First-principles data

| Compound | System | Method | Remark | Result |
|---|---|---|---|---|
| amorphous SiO2 with 4.1 OH per nm² | reaction O-H* + MoOCl4 → O-MoOCl3* + HCl at a full inhibitor layer of acetic acid (bound by AcOH + OH* → C2H3O2* + H2O; 3.4 per nm²), less one molecule per cell,, 1.45 nm² cell, gas at 10 Pa | transition-state theory on rev-vdW-DF2//r2SCAN+rVV10 | not checked against measurements; one patch of a glass that a learned potential made; the slab has a lower form; with estimated vibrations | base-10 logarithm of the per-site net rate in s⁻¹ at 250 °C, assuming no competing reactions -3.0; base-10 logarithm of the per-site net rate in s⁻¹ at 400 °C, assuming no competing reactions -2.4; base-10 logarithm of the per-site net rate in s⁻¹ at 550 °C, assuming no competing reactions -2.0 |
| polar orthorhombic (Pca21) ZrO2 with Ca on 9.38% of the cation sites and compensating vacancies on 4.69% of the O sites | stress-free, one quasi-random Zr29Ca3O61 cell, single domain, axis 1 the long one and 3 along the polarization as counted from fluorite | DFT-LDA | not checked against measurements; the polar phase is strongly distorted; functionals disagree widely | piezoelectric tensor component e33 -0.97 C/m2 |